Calculated properties

With r²SCAN, we obtain for the (336̄1) twin interface in WC-type TaN a nearest-neighbour N–N spacing (minimum) of 2.52 Å, a nearest-neighbor N-Ta distance (shortest) of 1.96 Å and a nearest-neighbour Ta–Ta spacing (minimum) of 2.69 Å.